Task: estimate the PBEsol result for a neutral Ti vacancy defect in TiTaAl$_{2}$ (space group Pmmm, no. 47) (32 atoms/cell).
Answer: DOS within ~0.4 eV of E$_{F}$ 0.664 states/eV per atom

Q: What does r2SCAN+D3(BJ) give for a sheet of PbHgTe$_{2}$ (space group R3m, no. 160) (3-layer-thick film)?
A: The hole eff. mass (directional harmonic avg.) is 0.568 m_0.

Task: estimate the PBE result for an In substitutional on Si (site 2 of 2) in Ba$_{2}$AgSi$_{3}$ (space group Fddd, no. 70) (1 out of 12).
Answer: unit-cell edge length a 8.742 Å, cell parameter along the b axis 15.15 Å, lattice parameter c 19.89 Å, ⟨d⟩ from the doped site to its 3 NNs 2.637 Å and relative change in volume per atom 2.536 %

Q: What does SevenNet-0 (machine-learned potential) give for rock-salt tin monophosphide (space group Fm$\bar{3}$m, no. 225)?
A: The atomic volume is 21.8 Å³ per atom.

Q: What does HSE06@PBE give for a sheet of HfS$_{3}$ (hafnium trisulphide) (space group P2$_{1}$/m, no. 11) (2-layer-thick film)?
A: The E$_{vac}$ − E$_{CBM}$ is 4.44 eV.

Task: estimate the r²SCAN result for a (110) slab of CsCl-type SiCo (slab thickness = 9.8 Å) (remark: doubtful: it includes the strain energy of another functional's geometry).
Answer: surface energy σ 1.16 J/m2

Q: What does AM05 give for the (100) surface of BaPtSi3 (space group I4mm) (8.8 Å film) (remark: doubtful: it includes the strain energy of another functional's geometry)?
A: The surface energy σ is 1.00 J/m2.

Task: estimate the PBEsol result for a Pt substitutional on Ru in RuCoAl$_{2}$ (space group I4/mmm, no. 139) (Pt doping level: 12.5%).
Answer: unit-cell edge length a 4.111 Å, lattice parameter c 11.68 Å, ⟨d⟩ from the doped site to its 8 NNs 2.572 Å and relative change in volume per atom 0.401 %

Task: estimate the PBEsol result for a neutral Sn vacancy defect (site 1 of 2) in LiAlSn$_{2}$O$_{6}$ (space group R3, no. 146) (40 atoms/cell).
Answer: theoretical width of the largest electronic gap close to E$_{F}$ 1.718 eV and theoretical energy gap between occupied and unoccupied states 0.000 eV

Task: estimate the LDA+SOC result for a (11$\bar{2}$0) slab of GaAlNAs (space group P3m1, no. 156) (slab thickness = 5.4 Å).
Answer: E$_{vac}$ − E$_{CBM}$ 4.86 eV

Q: What does GW (G₀W₀@PBE) give for Ga$_{3}$Sc$_{2}$AlN$_{6}$ (space group P31m, no. 157)?
A: The theoretical band gap is 3.53 eV.

Task: estimate the r²SCAN result for a neutral Si interstitial in beta-Si3N4 (space group P63/m) (28-atom cell, Si-rich) (remark: doubtful: it includes the strain energy of another functional's geometry).
Answer: E$_{form}$ 7.12 eV

Task: estimate the PBE+D3(BJ) result for a Zr substitutional on Hf in HfTaTe$_{4}$ (space group P$\bar{3}$m1, no. 164) (1 out of 4).
Answer: DOS within ~0.4 eV of E$_{F}$ 0.463 states/eV per atom

Q: What does rVV10 give for Ge$_{2}$SnN$_{4}$ (space group R3m, no. 160) (remark: doubtful)?
A: The hole eff. mass (directional harmonic avg.) is 0.889 m_0.

Task: estimate the PBEsol result for neutral interstitial H in δ-molybdenum mononitride (space group P6$_{3}$mc, no. 186) (32 atoms/cell).
Answer: greatest distance moved by any host atom 0.098 Å

Q: What does LDA give for YNbSe$_{4}$ (space group P2/m, no. 10) (remark: doubtful: it includes the strain energy of another functional's geometry)?
A: The ΔE$_{f}$ is -1.12 eV/atom.